Calculated properties

PBEsol gives BaSrMn<sub>2</sub>O<sub>6</sub> (barium strontium manganese oxide) in Fm-3m (remark: not the ground state; doubtful) an electronic DOS in a window of about ±0.2 eV centered on the Fermi energy of 0.295 states/eV per atom and a spin polarisation near the Fermi level of 99.27 %. rev-vdW-DF2 gives Mo in Im-3m an electronic DOS in a window of about ±0.2 eV centered on the Fermi energy of 0.631 states/eV per atom, a ⟨v<sub>F</sub>⟩ of 7.897 10⁵ m/s, a Voigt–Reuss–Hill shear modulus of 119.0 GPa, a Hill Young's modulus E<sub>H</sub> of 310.6 GPa, an elastic stiffness c11 of 472.5 GPa and an elastic stiffness c12 of 163.3 GPa. As measured, it has a shear modulus of 122 GPa (bcc), a Young's modulus of 343 GPa (bcc), a C11 of 463.7 GPa (single crystal, 273 K) and a C12 of 172 GPa (single crystal, 293 K). PW91 predicts that theta-Ni2Si in P63/mmc has an electronic DOS in a window of about ±0.2 eV centered on the Fermi energy of 0.547 states/eV per atom. WC gives delta2-molybdenum mononitride an electronic DOS in a window of about ±0.2 eV centered on the Fermi energy of 0.480 states/eV per atom and a ⟨v<sub>F</sub>⟩ of 6.791 10⁵ m/s. TPSS gives CeNi<sub>2</sub>SiGe in I4mm (+3.38% shear deformation between [001] and [110]) an electronic DOS in a window of about ±0.2 eV centered on the Fermi energy of 1.247 states/eV per atom. PBE predicts that WP in P-6m2 has an electronic DOS in a window of about ±0.2 eV centered on the Fermi energy of 0.400 states/eV per atom and a ⟨v<sub>F</sub>⟩ of 6.599 10⁵ m/s. PW91 gives Ni<sub>2</sub>TaSi (nickel tantalum silicide) in P4mm an electronic DOS in a window of about ±0.2 eV centered on the Fermi energy of 0.746 states/eV per atom and a ⟨v<sub>F</sub>⟩ of 3.496 10⁵ m/s. LDA predicts that Ta<sub>2</sub>NbCN<sub>2</sub> in P3m1 has an electronic DOS in a window of about ±0.2 eV centered on the Fermi energy of 0.407 states/eV per atom. PBEsol gives Ti3Co3Ge2Si in P-6 (+3% shear strain between [11-20] and [1-100]) an electronic DOS in a window of about ±0.2 eV centered on the Fermi energy of 0.776 states/eV per atom, an elastic strain energy of 3.327 meV atom⁻¹ and a shear component of the stress tensor of 2.730 GPa. PBEsol predicts that Ni<sub>3</sub>Fe intermetallic in R-3m (ε = -3.6% along [0001], all other strain components zero) has an electronic DOS in a window of about ±0.2 eV centered on the Fermi energy of 1.178 states/eV per atom, a ⟨v<sub>F</sub>⟩ of 2.733 10⁵ m/s, a spin polarisation near the Fermi level of -65.74 %, a highest spin magnetic moment among all atomic sites of 2.408 μB, an elastic strain energy of 21.20 meV atom⁻¹ and a uniaxial stress σ (positive in tension) of -17.98 GPa. As measured, unstrained Ni3Fe (Cu3Au type, Pm-3m) has an ordered moment of 2.99 μB (for Fe, ordered state). PBEsol predicts that Mn<sub>2</sub>Fe<sub>4</sub>CdPb intermetallic in R-3m has an electronic DOS in a window of about ±0.2 eV centered on the Fermi energy of 1.226 states/eV per atom, a spin polarisation near the Fermi level of -40.90 % and a highest spin magnetic moment among all atomic sites of 2.583 μB. PBEsol gives AlTaO<sub>2</sub>Se<sub>2</sub> in Cmmm an electronic DOS in a window of about ±0.2 eV centered on the Fermi energy of 0.186 states/eV per atom. PBE predicts that Ti<sub>2</sub>Co<sub>3</sub>Al<sub>3</sub> intermetallic in P-4m2 ((001) plane strained biaxially by -1.5%) has an electronic DOS in a window of about ±0.2 eV centered on the Fermi energy of 0.990 states/eV per atom, an elastic strain energy of 4.277 meV atom⁻¹ and a mean in-plane normal stress in the tension-positive convention of -3.327 GPa. r2SCAN predicts that Ni<sub>6</sub>BC<sub>2</sub> in P-62m has an electronic DOS in a window of about ±0.2 eV centered on the Fermi energy of 0.427 states/eV per atom. PBE gives CaFeCoBi<sub>2</sub> intermetallic in I-4m2 an electronic DOS in a window of about ±0.2 eV centered on the Fermi energy of 0.882 states/eV per atom, a spin polarisation near the Fermi level of -56.37 % and a highest spin magnetic moment among all atomic sites of 2.717 μB. r2SCAN predicts that YPt<sub>3</sub>B (yttrium platinum boride) in Pm-3m has an electronic DOS in a window of about ±0.2 eV centered on the Fermi energy of 0.533 states/eV per atom. PBE predicts that HfTi3Si4 in Pm (+1.2% biaxial strain in the (001) plane) has an electronic DOS in a window of about ±0.2 eV centered on the Fermi energy of 0.306 states/eV per atom, an elastic strain energy of 3.648 meV atom⁻¹ and a mean in-plane normal stress in the tension-positive convention of 3.212 GPa. PBE gives AuGaSe<sub>2</sub> (gold gallium selenide) in P3m1 (P = 2 GPa) an electronic DOS in a window of about ±0.2 eV centered on the Fermi energy of 0.289 states/eV per atom. revTPSS predicts that CuSbF<sub>4</sub> in Cmmm (P = 12 GPa) (remark: doubtful) has an electronic DOS in a window of about ±0.2 eV centered on the Fermi energy of 0.450 states/eV per atom. PBE predicts that Mn<sub>4</sub>AuZn<sub>3</sub> intermetallic in P4/mmm (-0.5% [100] uniaxial strain) has an electronic DOS in a window of about ±0.2 eV centered on the Fermi energy of 0.610 states/eV per atom, a spin polarisation near the Fermi level of -33.92 %, a highest spin magnetic moment among all atomic sites of 3.631 μB, an elastic strain energy of 0.045 meV atom⁻¹ and a uniaxial stress σ (positive in tension) of -0.115 GPa. optB88-vdW predicts that PdNiSi in P3m1 (+1.5% uniaxial strain along [1-100], other dimensions held) (remark: doubtful: it relaxed to a cell whose proportions differ from the given one's by over 8%) has an electronic DOS in a window of about ±0.2 eV centered on the Fermi energy of 0.428 states/eV per atom, an elastic strain energy of 2.304 meV atom⁻¹ and a uniaxial stress σ (positive in tension) of 3.457 GPa. LDA (VWN) gives WCrP2I2 in P-6m2 an electronic DOS in a window of about ±0.2 eV centered on the Fermi energy of 0.641 states/eV per atom. revPBE predicts that TaWSSe<sub>3</sub> in P3m1 (biaxially strained by +1.5% in the (0001) plane, cell otherwise fixed) has an electronic DOS in a window of about ±0.2 eV centered on the Fermi energy of 0.443 states/eV per atom. PBEsol gives WSiC2 in P63mc an electronic DOS in a window of about ±0.2 eV centered on the Fermi energy of 0.458 states/eV per atom.